HSE run on VMnIn₂ in F4̄3m finished: lowest zone-center optical phonon frequency (negative if imaginary) = 91.62 cm-1
r2SCAN+rVV10 run on Sr2CdI6 in C2/m, on the lattice of Sr2MgI6 finished: lowest zone-center optical phonon frequency (negative if imaginary) = 14.92 cm-1
r²SCAN run on LaFeGe₃ in I4mm, under biaxial strain of -2.25% in the (001) plane, other dimensions fixed finished: lowest zone-center optical phonon frequency (negative if imaginary) = 108.8 cm-1
GGA-PBEsol run on AlB2-type VB₂ in P6/mmm finished: lowest zone-center optical phonon frequency (negative if imaginary) = 482.5 cm-1
PET-MAD-S 1.6 (machine-learned potential) run on InGa₅As₃Sb₃ in P3m1, biaxially strained by +0.8% in the (0001) plane finished: lowest zone-center optical phonon frequency (negative if imaginary) = 32.20 cm-1
SevenNet-0 (machine-learned potential) run on MgRuGa in I4mm finished: lowest zone-center optical phonon frequency (negative if imaginary) = 157.5 cm-1
EAM (force field) run on TiCo4Al3 in I4/mmm finished: lowest zone-center optical phonon frequency (negative if imaginary) = 97.30 cm-1
GGA-PBEsol run on Sn₂Ge₂STe₃ in R3m finished: lowest zone-center optical phonon frequency (negative if imaginary) = 41.39 cm-1